Relaxed structures from a DFT study of interstitial Pd at the 30° Shockley partial in Ge (Fd-3m)

They can include metastable forms and reference structures, such as a clean host or a free molecule. Learned potentials proposed many of the starting structures, and made any amorphous part.

The defect in the dipole's cell (Ge576Pd), relaxed in r2SCAN:
577
Lattice="21.4749 -19.7064 0.976 20.3655 19.7064 -0.8394 0 0 16.0607" pbc="T T T"
Ge 12.517 9.42 -0.337
Ge 28.77 10.255 -0.279
Ge 17.226 6.142 -0.162
Ge 26.493 6.963 -0.188
Ge 26.472 9.413 -0.197
Ge 14.857 10.232 -0.214
Ge 14.886 12.701 -0.187
Ge 21.941 2.86 -0.052
Ge 17.28 3.685 -0.094
Ge 24.244 3.686 -0.079
Ge 24.188 6.14 -0.135
Ge 19.547 6.958 -0.133
Ge 19.527 9.416 -0.148
Ge 21.846 10.234 -0.144
Ge 21.854 12.693 -0.114
Ge 17.224 13.518 -0.122
Ge 24.169 13.514 -0.142
Ge 24.207 15.971 -0.075
Ge 17.284 15.98 -0.043
Ge 19.624 16.81 -0.021
Ge 19.743 -0.417 0.087
Ge 15.199 0.404 0.072
Ge 22.041 0.404 0.064
Ge 26.87 -2.859 0.249
Ge 12.934 -0.429 0.152
Ge 12.969 -2.9 0.286
Ge 29.324 -6.951 0.423
Ge 31.594 -3.651 0.397
Ge 10.747 -6.301 0.46
Ge 31.674 -6.125 0.534
Ge 10.74 -3.895 0.459
Ge 8.41 -7.021 0.585
Ge 6.143 -2.895 0.703
Ge 34.234 -2.885 0.872
Ge 6.204 -0.409 0.878
Ge 3.949 0.429 0.977
Ge 41.294 -0.424 1.113
Ge 39.008 0.417 1.173
Ge 4.234 2.887 1.203
Pd 32.317 -1.407 1.278
Ge 34.529 -0.396 1.322
Ge 6.603 3.687 1.282
Ge 6.648 6.154 1.368
Ge 34.575 3.771 1.486
Ge 34.591 6.21 1.537
Ge 8.997 6.939 1.579
Ge 11.349 10.265 1.641
Ge 32.262 3.03 1.715
Ge 13.714 6.134 1.747
Ge 29.957 7.013 1.675
Ge 29.943 9.451 1.696
Ge 9.601 -0.653 1.794
Ge 11.435 2.809 1.753
Ge 13.755 3.669 1.832
Ge 27.666 6.156 1.808
Ge 16.042 6.956 1.829
Ge 16.032 9.419 1.809
Ge 25.314 10.228 1.82
Ge 25.314 12.678 1.846
Ge 18.458 2.861 1.938
Ge 25.416 2.867 1.929
Ge 20.77 3.68 1.943
Ge 27.709 3.702 1.864
Ge 20.713 6.136 1.884
Ge 23.026 6.955 1.873
Ge 23.003 9.41 1.86
Ge 18.36 10.236 1.856
Ge 18.378 12.698 1.889
Ge 20.704 13.518 1.904
Ge 30.033 -0.349 2.039
Ge 25.548 0.411 2.02
Ge 20.756 15.977 1.979
Ge 23.078 16.807 1.957
Ge 16.285 -0.42 2.134
Ge 23.249 -0.418 2.062
Ge 11.749 0.383 2.133
Ge 18.584 0.407 2.091
Ge 18.765 -16.814 2.192
Ge 21.088 -15.986 2.171
Ge 21.138 -13.527 2.247
Ge 21.063 -3.69 2.208
Ge 16.419 -2.876 2.224
Ge 23.374 -2.872 2.213
Ge 16.531 -12.682 2.305
Ge 23.464 -12.71 2.263
Ge 16.526 -10.233 2.332
Ge 23.478 -10.249 2.295
Ge 18.837 -9.417 2.292
Ge 25.806 -9.437 2.343
Ge 18.811 -6.963 2.278
Ge 25.793 -6.974 2.322
Ge 14.172 -6.164 2.346
Ge 21.124 -6.146 2.267
Ge 14.127 -3.711 2.291
Ge 28.038 -3.683 2.308
Ge 28.12 -6.149 2.402
Ge 9.582 -3.01 2.433
Ge 30.362 -2.866 2.405
Ge 30.492 -10.28 2.509
Ge 11.895 -9.458 2.456
Ge 11.881 -7.02 2.48
Ge 32.234 0.729 2.467
Ge 32.854 -6.953 2.589
Ge 7.255 -6.216 2.612
Ge 7.277 -3.778 2.655
Ge 35.209 -6.181 2.799
Ge 7.58 0.375 2.802
Ge 35.288 -3.721 2.908
Ge 37.635 -2.895 2.967
Ge 2.834 -0.426 2.978
Ge 0.551 0.417 3.039
Ge 37.895 -0.43 3.185
Ge 35.648 0.443 3.327
Ge 7.802 2.823 3.271
Ge 35.703 2.919 3.459
Ge 10.177 6.079 3.624
Ge 33.431 7.014 3.566
Ge 10.173 3.583 3.686
Ge 31.1 3.895 3.7
Ge 31.092 6.301 3.698
Ge 12.512 6.935 3.726
Ge 12.517 9.419 3.681
Ge 28.788 10.238 3.735
Ge 26.504 6.969 3.824
Ge 26.478 9.419 3.817
Ge 14.858 10.228 3.809
Ge 14.884 12.696 3.842
Ge 14.95 2.853 3.884
Ge 28.87 2.895 3.871
Ge 17.272 3.677 3.924
Ge 24.251 3.684 3.934
Ge 17.219 6.137 3.855
Ge 24.199 6.14 3.878
Ge 19.542 6.955 3.883
Ge 19.526 9.414 3.866
Ge 21.846 10.235 3.87
Ge 21.861 12.694 3.899
Ge 17.22 13.516 3.903
Ge 24.18 13.515 3.871
Ge 24.228 15.974 3.935
Ge 28.885 0.424 4.043
Ge 21.949 2.862 3.961
Ge 17.29 15.978 3.993
Ge 19.621 16.807 4.009
Ge 19.792 -0.415 4.088
Ge 26.622 -0.415 4.089
Ge 15.073 0.401 4.121
Ge 22.089 0.407 4.066
Ge 22.221 -16.817 4.171
Ge 17.644 -15.969 4.228
Ge 24.56 -15.988 4.195
Ge 17.591 -3.695 4.232
Ge 24.546 -3.699 4.248
Ge 19.893 -2.87 4.204
Ge 12.767 -0.456 4.231
Ge 17.676 -13.514 4.294
Ge 24.619 -13.527 4.274
Ge 19.99 -12.698 4.265
Ge 26.959 -12.717 4.341
Ge 19.993 -10.241 4.296
Ge 15.367 -9.419 4.349
Ge 22.312 -9.426 4.299
Ge 15.344 -6.97 4.341
Ge 22.289 -6.969 4.285
Ge 24.61 -6.157 4.313
Ge 17.649 -6.149 4.287
Ge 12.97 -2.903 4.307
Ge 26.857 -2.863 4.288
Ge 13.068 -10.261 4.431
Ge 26.983 -10.248 4.365
Ge 29.329 -6.953 4.438
Ge 29.323 -9.436 4.487
Ge 10.699 -6.172 4.484
Ge 10.683 -3.71 4.49
Ge 31.668 -3.621 4.467
Ge 8.406 -7.021 4.601
Ge 31.67 -6.108 4.551
Ge 6.186 -2.925 4.708
Ge 6.402 -0.458 4.824
Ge 34.06 -2.861 4.866
Ge 4.101 0.407 4.94
Ge 32.288 0.658 4.989
Ge 41.238 -0.427 5.175
Ge 38.956 0.417 5.249
Ge 4.256 2.877 5.206
Ge 34.424 -0.426 5.264
Ge 6.617 3.678 5.276
Ge 6.657 6.148 5.372
Ge 34.585 3.794 5.488
Ge 32.289 3.015 5.62
Ge 34.591 6.227 5.554
Ge 9.003 6.937 5.59
Ge 29.95 7.023 5.744
Ge 29.941 9.458 5.741
Ge 11.347 10.264 5.66
Ge 11.404 2.791 5.783
Ge 13.703 6.122 5.767
Ge 27.659 6.162 5.831
Ge 16.036 6.944 5.847
Ge 16.032 9.408 5.825
Ge 25.313 10.225 5.835
Ge 18.463 2.861 5.95
Ge 13.738 3.65 5.852
Ge 27.701 3.709 5.873
Ge 20.716 6.137 5.896
Ge 23.028 6.955 5.883
Ge 23.002 9.408 5.873
Ge 18.361 10.228 5.872
Ge 18.385 12.69 5.902
Ge 25.309 12.673 5.866
Ge 20.711 13.515 5.917
Ge 30.25 -0.375 5.956
Ge 25.409 2.87 5.954
Ge 20.773 3.681 5.955
Ge 20.772 15.974 5.991
Ge 23.095 16.808 5.966
Ge 16.323 -0.422 6.098
Ge 23.213 -0.419 6.113
Ge 18.612 0.408 6.072
Ge 25.499 0.414 6.09
Ge 18.758 -16.815 6.219
Ge 21.083 -15.983 6.195
Ge 21.057 -3.692 6.227
Ge 16.423 -2.877 6.23
Ge 23.365 -2.873 6.233
Ge 21.135 -13.524 6.266
Ge 16.533 -12.678 6.316
Ge 23.461 -12.702 6.282
Ge 16.526 -10.23 6.347
Ge 23.48 -10.241 6.311
Ge 18.837 -9.416 6.309
Ge 18.809 -6.963 6.299
Ge 25.802 -6.962 6.336
Ge 21.12 -6.147 6.286
Ge 14.132 -3.714 6.311
Ge 28.095 -3.664 6.326
Ge 11.575 0.356 6.255
Ge 11.896 -9.462 6.443
Ge 25.811 -9.427 6.36
Ge 11.885 -7.026 6.442
Ge 14.177 -6.167 6.354
Ge 28.134 -6.136 6.414
Ge 30.433 -2.814 6.398
Ge 30.494 -10.283 6.525
Ge 32.84 -6.958 6.599
Ge 7.248 -6.223 6.633
Ge 9.55 -2.999 6.581
Ge 7.256 -3.787 6.703
Ge 35.184 -6.162 6.809
Ge 35.22 -3.688 6.895
Ge 2.906 -0.424 6.936
Ge 7.395 0.413 6.925
Ge 37.586 -2.887 6.972
Ge 0.621 0.417 7.01
Ge 37.746 -0.417 7.236
Ge 9.531 -0.647 7.257
Ge 7.766 2.846 7.304
Ge 35.441 0.446 7.356
Ge 35.656 2.915 7.474
Ge 10.168 6.083 7.643
Ge 33.429 7.019 7.585
Ge 10.155 3.589 7.707
Ge 31.151 3.712 7.706
Ge 31.135 6.172 7.706
Ge 12.507 6.935 7.744
Ge 12.517 9.417 7.695
Ge 26.492 6.965 7.843
Ge 26.471 9.414 7.834
Ge 14.856 10.233 7.816
Ge 28.77 10.257 7.752
Ge 14.882 12.704 7.841
Ge 14.965 2.851 7.896
Ge 28.864 2.896 7.877
Ge 17.28 3.682 7.937
Ge 17.228 6.139 7.869
Ge 24.187 6.142 7.896
Ge 19.548 6.956 7.897
Ge 19.529 9.414 7.882
Ge 21.848 10.232 7.886
Ge 21.858 12.69 7.916
Ge 17.222 13.515 7.907
Ge 24.172 13.513 7.888
Ge 29.057 0.447 7.968
Ge 21.94 2.861 7.978
Ge 24.242 3.688 7.952
Ge 17.28 15.977 7.985
Ge 24.214 15.97 7.955
Ge 19.622 16.808 8.009
Ge 19.739 -0.417 8.118
Ge 26.751 -0.411 8.065
Ge 15.199 0.403 8.102
Ge 22.035 0.406 8.096
Ge 22.238 -16.817 8.179
Ge 17.616 -15.982 8.247
Ge 24.576 -15.989 8.199
Ge 17.579 -3.693 8.249
Ge 19.879 -2.871 8.22
Ge 12.935 -0.43 8.182
Ge 17.661 -13.523 8.311
Ge 24.627 -13.528 8.282
Ge 19.98 -12.703 8.283
Ge 19.992 -10.244 8.312
Ge 22.313 -9.425 8.316
Ge 22.295 -6.966 8.299
Ge 17.637 -6.148 8.305
Ge 24.617 -6.15 8.327
Ge 24.56 -3.69 8.256
Ge 12.969 -2.9 8.316
Ge 26.882 -2.864 8.293
Ge 26.967 -12.723 8.35
Ge 26.987 -10.251 8.378
Ge 15.359 -9.426 8.366
Ge 15.332 -6.976 8.36
Ge 13.048 -10.241 8.45
Ge 29.324 -9.434 8.502
Ge 29.327 -6.949 8.455
Ge 10.747 -6.301 8.49
Ge 10.741 -3.895 8.489
Ge 31.665 -3.597 8.494
Ge 8.41 -7.02 8.616
Ge 31.663 -6.094 8.56
Ge 6.148 -2.895 8.733
Ge 34.039 -2.835 8.905
Ge 6.21 -0.41 8.907
Ge 3.956 0.429 9.004
Ge 41.297 -0.426 9.139
Ge 39.012 0.417 9.199
Ge 4.237 2.887 9.232
Ge 6.605 3.687 9.311
Ge 34.26 -0.386 9.378
Ge 6.649 6.154 9.398
Ge 34.563 3.769 9.526
Ge 34.583 6.208 9.57
Ge 8.998 6.939 9.61
Ge 29.954 7.017 9.709
Ge 29.941 9.454 9.729
Ge 11.348 10.266 9.671
Ge 9.602 -0.654 9.824
Ge 11.436 2.809 9.784
Ge 32.258 3 9.756
Ge 13.714 6.132 9.777
Ge 27.664 6.157 9.838
Ge 16.034 9.416 9.834
Ge 13.756 3.668 9.862
Ge 27.707 3.702 9.894
Ge 20.713 6.137 9.915
Ge 16.044 6.953 9.857
Ge 23.025 6.957 9.904
Ge 23.003 9.41 9.891
Ge 18.362 10.234 9.885
Ge 25.314 10.229 9.851
Ge 18.38 12.696 9.915
Ge 25.315 12.679 9.876
Ge 20.706 13.516 9.932
Ge 18.457 2.861 9.969
Ge 25.414 2.868 9.958
Ge 20.769 3.681 9.974
Ge 20.762 15.975 10.003
Ge 23.083 16.807 9.984
Ge 23.244 -0.417 10.091
Ge 30.085 -0.392 10.06
Ge 18.581 0.407 10.123
Ge 25.542 0.412 10.051
Ge 18.766 -16.816 10.223
Ge 21.089 -15.986 10.201
Ge 21.057 -3.691 10.235
Ge 23.366 -2.872 10.236
Ge 16.283 -0.42 10.165
Ge 11.75 0.383 10.163
Ge 21.138 -13.527 10.277
Ge 16.525 -12.686 10.336
Ge 23.465 -12.709 10.293
Ge 23.479 -10.247 10.325
Ge 18.834 -9.419 10.322
Ge 18.81 -6.965 10.309
Ge 21.122 -6.147 10.297
Ge 14.126 -3.71 10.322
Ge 28.076 -3.681 10.344
Ge 16.418 -2.875 10.255
Ge 16.523 -10.236 10.362
Ge 25.809 -9.434 10.373
Ge 25.795 -6.97 10.352
Ge 14.171 -6.163 10.377
Ge 28.124 -6.147 10.433
Ge 30.398 -2.821 10.422
Ge 32.238 0.641 10.394
Ge 30.493 -10.281 10.54
Ge 11.893 -9.455 10.488
Ge 11.88 -7.018 10.511
Ge 9.584 -3.01 10.464
Ge 32.843 -6.953 10.603
Ge 7.256 -6.215 10.644
Ge 7.279 -3.777 10.687
Ge 35.193 -6.168 10.814
Ge 7.581 0.374 10.833
Ge 35.237 -3.699 10.896
Ge 37.61 -2.896 10.978
Ge 2.842 -0.427 11.002
Ge 0.563 0.417 11.059
Ge 37.896 -0.437 11.2
Ge 35.637 0.399 11.298
Ge 7.802 2.823 11.301
Ge 35.699 2.886 11.479
Ge 33.427 7.016 11.596
Ge 10.173 3.583 11.716
Ge 31.097 3.885 11.729
Ge 10.177 6.079 11.654
Ge 31.091 6.292 11.726
Ge 12.518 9.418 11.708
Ge 12.513 6.934 11.756
Ge 26.477 9.421 11.847
Ge 14.857 10.23 11.828
Ge 28.787 10.24 11.767
Ge 14.95 2.853 11.915
Ge 28.867 2.89 11.898
Ge 17.219 6.137 11.885
Ge 24.198 6.141 11.908
Ge 19.541 6.955 11.913
Ge 26.503 6.972 11.853
Ge 19.526 9.415 11.896
Ge 21.846 10.235 11.901
Ge 14.884 12.698 11.852
Ge 21.861 12.694 11.929
Ge 17.221 13.515 11.926
Ge 24.18 13.515 11.901
Ge 28.9 0.418 12.042
Ge 21.947 2.862 11.991
Ge 17.272 3.678 11.955
Ge 24.249 3.686 11.963
Ge 17.285 15.977 12.003
Ge 24.227 15.974 11.965
Ge 19.62 16.807 12.025
Ge 19.789 -0.415 12.118
Ge 26.632 -0.412 12.109
Ge 22.085 0.408 12.095
Ge 22.225 -16.817 12.199
Ge 24.563 -15.987 12.224
Ge 19.891 -2.87 12.233
Ge 15.073 0.401 12.153
Ge 17.636 -15.979 12.255
Ge 17.671 -13.522 12.323
Ge 24.621 -13.526 12.304
Ge 19.986 -12.702 12.295
Ge 19.991 -10.244 12.326
Ge 22.311 -9.428 12.329
Ge 22.288 -6.97 12.314
Ge 24.609 -6.156 12.342
Ge 17.649 -6.149 12.317
Ge 17.59 -3.696 12.262
Ge 24.539 -3.698 12.265
Ge 12.97 -2.902 12.339
Ge 26.845 -2.863 12.297
Ge 12.766 -0.455 12.263
Ge 26.96 -12.716 12.37
Ge 26.985 -10.246 12.395
Ge 15.366 -9.42 12.38
Ge 15.343 -6.971 12.371
Ge 13.066 -10.26 12.461
Ge 29.325 -9.434 12.518
Ge 29.331 -6.95 12.468
Ge 10.699 -6.171 12.516
Ge 10.683 -3.709 12.523
Ge 31.669 -3.603 12.498
Ge 8.406 -7.019 12.633
Ge 31.671 -6.097 12.567
Ge 6.186 -2.924 12.739
Ge 34.062 -2.853 12.897
Ge 6.402 -0.458 12.854
Ge 4.1 0.407 12.971
Ge 32.305 0.63 12.967
Ge 41.252 -0.428 13.189
Ge 4.256 2.876 13.236
Ge 34.449 -0.423 13.278
Ge 38.976 0.416 13.254
Ge 6.617 3.678 13.306
Ge 6.657 6.148 13.402
Ge 34.584 3.784 13.504
Ge 32.291 2.986 13.634
Ge 34.589 6.219 13.576
Ge 9.003 6.937 13.62
Ge 11.348 10.264 13.685
Ge 11.404 2.792 13.814
Ge 13.702 6.122 13.798
Ge 29.952 7.02 13.772
Ge 29.942 9.456 13.77
Ge 13.738 3.651 13.883
Ge 27.698 3.712 13.896
Ge 20.716 6.137 13.927
Ge 27.658 6.163 13.858
Ge 16.035 6.948 13.876
Ge 23.028 6.955 13.915
Ge 16.03 9.413 13.851
Ge 23.001 9.409 13.904
Ge 18.36 10.231 13.901
Ge 25.312 10.225 13.867
Ge 18.382 12.693 13.93
Ge 25.308 12.674 13.898
Ge 20.708 13.517 13.946
Ge 30.256 -0.376 13.972
Ge 18.463 2.862 13.981
Ge 25.408 2.869 13.98
Ge 20.773 3.681 13.986
Ge 20.765 15.976 14.016
Ge 23.089 16.809 13.994
Ge 16.323 -0.422 14.129
Ge 23.215 -0.418 14.136
Ge 18.613 0.408 14.104
Ge 25.502 0.414 14.109
Ge 18.763 -16.816 14.242
Ge 21.085 -15.982 14.222
Ge 21.135 -13.524 14.295
Ge 16.531 -12.681 14.345
Ge 23.461 -12.703 14.311
Ge 23.479 -10.242 14.341
Ge 18.836 -9.418 14.339
Ge 18.809 -6.964 14.328
Ge 21.121 -6.148 14.315
Ge 14.134 -3.714 14.343
Ge 21.057 -3.692 14.255
Ge 28.057 -3.67 14.331
Ge 16.424 -2.877 14.261
Ge 23.365 -2.873 14.257
Ge 11.573 0.356 14.287
Ge 16.525 -10.233 14.376
Ge 25.809 -9.43 14.39
Ge 25.799 -6.965 14.366
Ge 14.177 -6.167 14.384
Ge 28.129 -6.138 14.441
Ge 30.377 -2.826 14.402
Ge 11.896 -9.462 14.474
Ge 11.886 -7.026 14.473
Ge 30.494 -10.284 14.554
Ge 32.845 -6.956 14.615
Ge 9.548 -2.998 14.613
Ge 7.247 -6.222 14.665
Ge 7.254 -3.786 14.735
Ge 35.196 -6.182 14.828
Ge 35.256 -3.719 14.877
Ge 37.608 -2.887 14.991
Ge 2.901 -0.423 14.966
Ge 0.615 0.416 15.038
Ge 7.392 0.413 14.957
Ge 37.79 -0.417 15.238
Ge 9.529 -0.647 15.288
Ge 35.513 0.468 15.328
Ge 7.765 2.846 15.335
Ge 35.674 2.93 15.488
Ge 33.433 7.014 15.611
Ge 10.154 3.59 15.738
Ge 31.148 3.702 15.718
Ge 10.168 6.084 15.674
Ge 31.139 6.166 15.73
Ge 12.507 6.937 15.773
Ge 14.965 2.852 15.926
Ge 28.857 2.902 15.9
Ge 29.051 0.46 15.983
Ge 26.75 -0.406 16.085
Ge 22.236 -16.817 16.209
Ge 24.574 -15.99 16.229
Ge 17.628 -15.972 16.271
Ge 17.667 -13.516 16.34
Ge 24.626 -13.529 16.312
Ge 19.985 -12.699 16.312
Ge 19.995 -10.241 16.341
Ge 22.314 -9.424 16.346
Ge 22.296 -6.965 16.329
Ge 17.638 -6.149 16.335
Ge 17.583 -3.693 16.279
Ge 24.553 -3.689 16.284
Ge 19.885 -2.872 16.251
Ge 26.966 -12.726 16.38
Ge 26.984 -10.254 16.408
Ge 15.36 -9.427 16.396
Ge 15.332 -6.977 16.39
Ge 24.618 -6.15 16.357
Ge 13.05 -10.245 16.479
Ge 29.321 -9.437 16.531
